Ba4Sr2Ti2V3O16 (No. 139), (001) surface; r²SCAN; adsorption energy of whole H2O in r2SCAN: -0.90 eV
Ni4IrN (No. 65), (010) surface; r²SCAN; adsorption energy of whole H2O in r2SCAN: -0.29 eV
Mn3N (P4/nmm), (001) surface; r²SCAN; adsorption energy of whole H2O in r2SCAN: -0.45 eV
Mn8Ir9Au5Al4 (Cmmm), (010) surface; r²SCAN; adsorption energy of whole H2O in r2SCAN: -0.22 eV
Ti3Au2B4 (No. 164), (0001) surface; r²SCAN; adsorption energy of whole H2O in r2SCAN: -0.26 eV
HfNb4C5 (No. 139), (001) surface; r²SCAN; adsorption energy of whole H2O in r2SCAN: -0.64 eV
Cu3Ir3S8 (No. 166), (0001) surface; r²SCAN; adsorption energy of whole H2O in r2SCAN: -0.74 eV
Ru2PS3 (No. 4), (001) surface; r²SCAN; adsorption energy of whole H2O in r2SCAN: -0.78 eV